We ran r2SCAN meta-GGA on 6H-perovskite Ir₂LaBa₃O₉ (021) (terminated by Ba over BaO₆ and, on the other side, terminated by BaO over La) and found that its mean surface energy is 1.01 J/m² and its mean tensile surface stress averaged over directions is 0.8 N/m.